DFT results

| Formula | Symmetry | System | Theory | Remark | Quadrupole coupling eQVzz/h of ⁵⁵Mn [MHz] |
|---|---|---|---|---|---|
| wurtzite GaN | P63mc | Li_Ga–Mn_Ga, charge +1, spin 1/2, about Cs symmetry, nucleus: Mn with 4 N at 1.72 to 1.83 Å, part of the defect and with the most spin | r²SCAN on HSE06 geometries | not checked against measurements; the ground state is unsure; may not be the lowest state of this charge; may be spin-contaminated | 13.3 |